Computed values

system of two uncharged Ca atoms in free space, best candidate found for the electronic ground state / scalar-relativistic r2SCAN / HOMO level at 1.1 Å separation -3.26 eV / HOMO level at 1.2 Å separation -3.17 eV / HOMO level at 1.3 Å separation -2.87 eV / HOMO level at 1.4 Å separation -2.64 eV / HOMO level at 1.5 Å separation -2.45 eV / HOMO level at 1.6 Å separation -2.23 eV
polar orthorhombic (Pca21) ZrO2 with Gd on 6.25% of the cation sites and compensating vacancies on 1.56% of the O sites, clamped to the polar phase's (001) plane at 0% biaxial strain, in its own lowest orientation, one quasi-random Zr30Gd2O63 cell / r²SCAN (remark: not checked against measurements) / energy relative to the polar orthorhombic Pca2_1 film 0.0 meV per formula unit